First-principles data

According to MACE-MPA-0 (machine-learned potential), the (100) surface of Fe5Ga (C2/m) (13.8 Å film) has a surface energy of 2.46 J/m2.
According to DFT (PBEsol), a (100) slab of MgPbSe2 (magnesium lead selenide) (#12) (16.2 Å film) has a surface energy of 0.65 J/m2.
According to PET-OMAD-S (machine-learned potential), a (001) slab of LaAlGe2 (lanthanum aluminum germanide) (#63) (11.8 Å film) has a surface energy of 0.45 J/m2.
According to r2SCAN meta-GGA, a (10-10) slab of Zr2Fe3Si (zirconium iron silicide) (#194) (4.3 Å film) has a surface energy of 2.38 J/m2.
At the HSE06 hybrid DFT level, the Zn3Be2SSe4(010) surface (#8) (5.7 Å film) shows a surface energy of 0.41 J/m2.
At the SOGGA level, the (001) surface of Sr2La2O5 (Cmce) (13.6 Å film) (remark: doubtful: it includes the strain energy of another functional's geometry) shows a surface energy of 1.34 J/m2.
According to HSE06 hybrid DFT, a (11-20) slab of Ag2PbMnCl6 (silver lead manganese chloride) (#148) (13.3 Å film) has a surface energy of 0.14 J/m2.
According to DFT (PBEsol), the intermetallic BaPdZn2(110) surface (#63) (11.8 Å film) has a surface energy of 0.87 J/m2.